crystal & space group & case & theory & remark & result & lab value \\
\hline
Sr3Cd & Fm-3m & - & PBE+D3 & - & density of states within about 0.2 eV of the Fermi energy 0.933 states/eV per atom; average vF 2.892 10⁵ m/s & - \\
Zn3CTe & Pmmm & at 16 GPa & PBEsol+SOC & - & density of states within about 0.2 eV of the Fermi energy 0.199 states/eV per atom & - \\
AlCNi3 & Pm-3m & - & DFT (PBEsol) & - & density of states within about 0.2 eV of the Fermi energy 0.405 states/eV per atom & - \\
B2 ScAg & Pm-3m & - & PW91 & - & density of states within about 0.2 eV of the Fermi energy 0.847 states/eV per atom; average vF 4.367 10⁵ m/s & - \\
BaSrIrO4 & I4mm & - & DFT (PBEsol) & - & density of states within about 0.2 eV of the Fermi energy 0.533 states/eV per atom & - \\
Mn3Co3Sn2 & Amm2 & -2% biaxial strain in the (001) plane & DFT-LDA & - & density of states within about 0.2 eV of the Fermi energy 1.376 states/eV per atom; spin polarization around the Fermi energy -24.95 %; maximum local spin moment 2.016 μ_B & - \\
PtV2P2Br2 & C2/m & -1% uniaxial strain along [100] & DFT (PBE) & - & density of states within about 0.2 eV of the Fermi energy 0.539 states/eV per atom; total energy per atom referenced to zero strain 0.829 meV/atom; applied uniaxial stress (σ > 0 for tension) -1.298 GPa & - \\
Ta4CN3 & Cmmm & - & DFT (PBEsol) & - & density of states within about 0.2 eV of the Fermi energy 0.343 states/eV per atom & - \\
HgSnSTe & P4/mmm & - & DFT (PBE) & - & density of states within about 0.2 eV of the Fermi energy 0.267 states/eV per atom; average vF 7.315 10⁵ m/s & - \\
PdAuAgBi & R-3m & at 5 GPa & r2SCAN meta-GGA & - & density of states within about 0.2 eV of the Fermi energy 0.291 states/eV per atom & - \\
Sn4C3Ge & P3m1 & -1.5% biaxial strain in the (11-20) plane & PW91 & - & density of states within about 0.2 eV of the Fermi energy 0.202 states/eV per atom; total energy per atom referenced to zero strain 3.695 meV/atom; mean biaxial stress (tension positive) -2.351 GPa & - \\
RuFe & R-3m & - & DFT (PBE) & not the ground state & density of states within about 0.2 eV of the Fermi energy 1.217 states/eV per atom; average vF 3.859 10⁵ m/s; spin polarization around the Fermi energy 1.12 %; maximum local spin moment 2.091 μ_B; total energy with respect to the Cmmm structure -92.52 meV/atom & - \\
SrSiN2 & P-6m2 & - & optB88-vdW & - & density of states within about 0.2 eV of the Fermi energy 0.514 states/eV per atom; average vF 4.753 10⁵ m/s & - \\
Cd3Y2Pb3 & P-6m2 & - & r2SCAN meta-GGA & - & density of states within about 0.2 eV of the Fermi energy 0.408 states/eV per atom & - \\
LiMg & P4/mmm & - & revPBE & - & density of states within about 0.2 eV of the Fermi energy 0.415 states/eV per atom; polarization-averaged intraband plasma energy 6.966 eV; bare in-plane plasma frequency ωp,ab 6.988 eV; free-carrier plasma energy in the c direction 6.922 eV; ρ × λ (directional average) 10.09 10⁻¹⁶ Ω m²; basal-plane ρλ 10.04 10⁻¹⁶ Ω m² & - \\
fcc Fe & Fm-3m & - & DFT (PBE) & not the ground state & density of states within about 0.2 eV of the Fermi energy 1.486 states/eV per atom; average vF 3.761 10⁵ m/s; spin polarization around the Fermi energy 13.78 %; Voigt–Reuss–Hill shear modulus 139.6 GPa; VRH-averaged elastic modulus E 343.3 GPa; stiffness matrix element C11 336.5 GPa & Young's modulus = 120 GPa (austenite (fcc), 1185 K, dynamic technique), C11 = 154 GPa (γ (fcc), single crystal, 1428 K, adiabatic, approximate); Fe (α, Im-3m): shear modulus = 82 GPa (293 K) \\